Simulation summary

- Ru(0001) with a quarter monolayer of atomic oxygen adsorbed at hcp hollows in a (2×2) arrangement, Mo atom (bonded to 4 N, and to O and Ru of the surface) of intact adsorbed Mo(NtBu)2(NMe2)2, surface coverage 0.57 nm⁻²: r²SCAN+rVV10 d_min(Mo–N) 1.75 Å, maximum Mo–N bond length 2.27 Å, adsorbate–surface Mo–O bond length 2.04 Å, adsorbate–surface Mo–Ru bond length 2.64 Å, height above the topmost non-hydrogen atom of the adsorbate-free surface 1.3 Å
- bare Mo(110), Mo atom (bonded to 4 N, and to 3 Mo of the surface) of intact adsorbed Mo(NMe2)4, coverage 0.89 per nm²: r²SCAN+rVV10 (remark: partly dissociated, with a bond stretched by over 18%) d_min(Mo–N) 1.99 Å, maximum Mo–N bond length 2.36 Å, shortest bond length Mo-Mo (to the surface) 2.58 Å, longest bond length Mo-Mo (to the surface) 2.98 Å, height above the topmost non-hydrogen atom of the adsorbate-free surface 2.2 Å